Computed values

Q: What does AM05 give for t-HfO2 (shear strain of +1.5% between the [100] and [001] directions)?
A: The energy relative to the unstrained structure is 0.179 meV per atom and the τ is 0.348 GPa.

Q: What does SevenNet-0 (machine-learned potential) give for GaO3Sc in R-3?
A: The V/N is 11.0 Å³ per atom.

Task: estimate the PBE+D3(BJ) result for MoS4W in P-6m2 (pressure: 6 GPa).
Answer: V/N 16.0 Å³ per atom

Task: estimate the DFT-PBEsol result for GeHfSiTi in Pm.
Answer: unit-cell parameter a 5.170 Å, b-axis lattice constant 3.677 Å, c-axis length 7.273 Å, mass density 8.391 g/cm³, avg. NN distance rNN 2.545 Å and interaxial angle β in the conventional cell 110.6 degrees